When a Si atom (bonded to 3 Si at 2.31 to 2.33 Å and 1 Ge at 2.37 Å; 4.0 Å from the defect's centre; 6.0 Å into the Si0.75Ge0.25 from the Si0.75Ge0.25/SiO2 interface at the channel's upper face) at C on Si's site with added H (charge 0; spin moment 1 μB; 3.1 Å into the Si0.75Ge0.25 from the Si0.75Ge0.25/SiO2 interface at the channel's upper face) in a stack of HfO$_2$/SiO$_2$ on Si$_{0.75}$Ge$_{0.25}$(001) pseudomorphically strained to Si is calculated with hybrid DFT (HSE06) (remark: one small model of the interface; the alloy is an ordered stand-in), the ground-state intrinsic atomic orbital charge q$_{IAO}$ of Si is 0.02 e.
We ran hybrid DFT (HSE06) on a Si atom (bonded to 4 O at 1.60 to 1.64 Å; 5.2 Å from the defect's centre; 3.5 Å into the amorphous SiO2 from the interface) at interstitial H (charge +1; at the interface) in a stack of SiO$_2$ (nitrided) on SiC (4H polytype, (11$\bar{2}$0) plane) (remark: one small model of the interface) and found that its ground-state intrinsic atomic orbital charge q$_{IAO}$ of Si is 1.86 e.
When a Si atom (bonded to 4 Si at 2.32 to 2.37 Å; 3.2 Å from the defect's centre; 7.9 Å into the Si from the other interface) at interstitial H (charge +1; 8.3 Å into the Si from the interface) in a stack of Si$_3$N$_4$/Si(001) is calculated with hybrid DFT (HSE06) (remark: one small model of the interface), the ground-state intrinsic atomic orbital charge q$_{IAO}$ of Si is -0.01 e.
When a Si atom (bonded to 2 N at 1.84 to 1.85 Å and 2 Si at 2.35 to 2.54 Å; 1.5 Å from the defect's centre; 1.4 Å into the amorphous Si4O5N2 from the interface) at an N vacancy (charge +1; 1.6 Å into the amorphous Si4O5N2 from the interface) in a stack of Si$_4$O$_5$N$_2$/Si(001) is calculated with hybrid DFT (HSE06) (remark: one small model of the interface), the ground-state intrinsic atomic orbital charge q$_{IAO}$ of Si is 0.75 e.
We ran hybrid DFT (HSE06) on a Si atom (bonded to 1 H at 1.52 Å and 4 O at 1.70 to 1.72 Å; bonded to the added H; 5.4 Å into the amorphous SiO2 from the interface) at interstitial H (charge -1; 5.1 Å into the amorphous SiO2 from the interface) in a stack of SiO$_2$/Si(001) stack compressed biaxially by 1.5% (remark: one small model of the interface) and found that its ground-state intrinsic atomic orbital charge q$_{IAO}$ of Si is 1.57 e.